Calculated properties

LDA run on rhombohedral Al₃CuNi₃ (R3m, No. 160) finished: density of states within about 0.2 eV of the Fermi level = 0.948 states/eV per atom
HSEsol run on Pd₂Si₂Y, (100)-oriented film, ~8 Å thick, outermost Pd replaced by Ni (remark: doubtful) finished: density of states within about 0.2 eV of the Fermi level = 0.435 states/eV per atom